Calculated properties

## Na₂HfMoO₆ (R3), +1.5% axial strain in the [1-100] direction
PBEsol results
remark: doubtful
m_e*: 0.51 mₑ

## BST 50/50 (I4mm)
PBE results
remark: doubtful: the cell's symmetry or starting geometry may have kept it from a lower structure
m_e*: 0.64 mₑ